Simulation summary

ordered Sn$_{0.125}$Si$_{0.375}$Ge$_{0.5}$ (P-43m, #215) by GFN1-xTB (tight binding) → bulk modulus 75 GPa
TiMoS$_4$ (P-6m2, #187), neutral sulfur vacancy (next to 3 Ti), supercell of 24 atoms by PBE+D3(BJ) (remark: doubtful) → density of states within about 0.4 eV of the Fermi level 0.264 states/eV per atom
t-HfO$_2$(100) surface, 7.1 Å thick film by HSE06@PBE → calculated band gap 5.42 eV; vs experiment: HfO2 (phase not stated): band gap 5.6 eV (approximate, gate dielectric)
ordered LaNi$_4$Al$_{0.5}$Ga$_{0.5}$ (P-6m2, #187) by PBEsol → density 8.088 g/cm³, mean distance to the nearest neighbour 2.498 Å, lattice constant a 5.113 Å, lattice constant c 7.654 Å, mean distance from Al to its 6 nearest neighbours 2.432 Å, mean distance from Ga to its 6 nearest neighbours 2.433 Å
rutile VO2 (P42/mnm), (100) surface, 4.6 Å film by PBE+U → net moment 0.33 μB/atom
MgTiCu$_2$(110) surface (P4/mmm, #123), 6.6 Å thick film by PBE (remark: doubtful) → net moment 0.19 μB/atom
BiSb$_3$Se$_6$, sheet by LDA → calculated widest gap near the Fermi level 0.539 eV, calculated gap between filled and empty levels 0.539 eV
Mo2WO9 (Cmmm) by r²SCAN → energy of formation -2.06 eV/atom
CoNiSi$_2$(100) surface (P2$_1$, #4), 8.8 Å thick film by PBE → work function 4.95 eV
ordered Y$_2$In$_2$Al$_{0.5}$Ga$_{0.5}$N$_5$ (P2/m, #10) by vdW-DF-cx → mean electron mass 0.17 m_e
SnGeSi(001) surface (C2/m, #12), film thickness: 10.6 Å, termination: H by PBE → electron affinity 3.65 eV
BN (Fmm2, #42), sheet, 3L by rev-vdW-DF2 → cleavage energy 0.37 J/m2